DFT results

Compound  Case  Theory  Calculated band gap [eV]
okayamalite (Ca2B2SiO7)  (1 0 0) surface, 7.1-Å-thick slab  hybrid DFT (HSE06)  5.90